Calculated properties

crystal & case & method & remark & reaction energy E_rxn, non-interacting separate adsorbates [eV] \\
\hline
the reaction Ru(chd)(CO)3* → Ru(cyclo[CH2CHCHCHCHCH])(CO)3* + H* on Ru(0001) precovered with 7.5 CO per nm² & 1.59 nm² cell, chd: 1,3-cyclohexadiene & r2SCAN+rVV10//rev-vdW-DF2 & this method puts whole depositions too far uphill & 0.18 \\
the reaction CHCCCH* → CHCCC* + H* on Mo(110) & - & RPBE//rev-vdW-DF2 & not checked against measurements & -0.14 \\